First-principles data

When LaYCo2 (No. 38) is calculated with r²SCAN, the PDOS(EF) of lanthanum 5d orbitals per eV per atom of La is 0.29, the PDOS(EF) of lanthanum 4f orbitals per eV per atom of La is 0.024, the PDOS(EF) of yttrium 4d orbitals per eV per atom of Y is 0.25 and the PDOS(EF) of cobalt 3d orbitals per eV per atom of Co is 0.16.